First-principles data

N12 run on InTi5 in P4/mmm, No. 123 finished: near-Fermi-level density of states (DOS, window half-width ≈ 0.2 eV) = 1.631 states/eV per atom
rVV10 run on CaClI in C2/m, at 1 GPa finished: calculated lowest direct band-gap energy E_dir = 3.832 eV
r²SCAN run on ordered AlAs0.25P0.75 in Pmm2, No. 25 finished: E_form = -0.72 eV per atom
GGA-PBEsol run on bismuth oxyselenide in I4/mmm, No. 139, +0.5% [100] uniaxial strain finished: strain energy per atom = 0.170 meV atom⁻¹, uniaxial stress (+ tensile, − compressive) = 0.602 GPa
r2SCAN+rVV10 run on SSeSn in P2_1/m, No. 11 finished: a = 6.133 angstrom, b = 3.746 angstrom, unit-cell edge length c = 6.476 angstrom, theoretical density = 5.129 g/cm3, mean nearest-neighbour distance = 2.618 angstrom, angle between the a and c axes of the conventional cell = 90.59 °
GGA-PBEsol run on CaCl2O4Sb2Sr in Amm2, No. 38 finished: static dielectric constant ε_0 = 14.9
r2SCAN+rVV10 run on Pt2Se8SnTi in P2/m, No. 10 finished: mean bond length between the Ti site and its 6 nearest neighbours = 2.588 angstrom
PET-MAD-S 1.6 (machine-learned potential) run on Ba2LuPO6 in Fm-3m, +1.6% biaxial strain in the (001) plane finished: cell volume per atom = 12.8 Å3/atom
GGA-PBEsol run on LuAsO4 in I41/a finished: E_form = -2.41 eV per atom
r2SCAN+rVV10 run on Hf3SSe5 in P3m1, No. 156 finished: c13 = 8.54 GPa, c33 = 36.74 GPa, c44 = 10.93 GPa, Poisson's ratio ν_H in the Hill approximation = 0.214
SOGGA run on ordered AuCd0.5Zn0.5 in P4/mmm, No. 123 finished: near-Fermi-level density of states (DOS, window half-width ≈ 0.2 eV) = 0.236 states/eV per atom
HSE run on ordered CdSe0.5Te0.5 in R3m, No. 160 finished: calculated bandgap energy = 1.04 eV
DFT-LDA run on AsGePZn in I2_12_12_1, No. 24 finished: calculated bandgap energy = 0.60 eV
r²SCAN run on Mg2S3SeZn2 in Pm, No. 6, -0.8% [010] uniaxial strain (remark: without LO-TO splitting) finished: highest Γ-point phonon frequency = 356 cm-1
r2SCAN+SOC run on As3Ga4N in Amm2, No. 38 finished: near-Fermi-level density of states (DOS, window half-width ≈ 0.2 eV) = 0.090 states/eV per atom
DFT-LDA run on B2 MnNi in Pm-3m, No. 221 finished: net magnetic moment μ = 2.15 Bohr magnetons per atom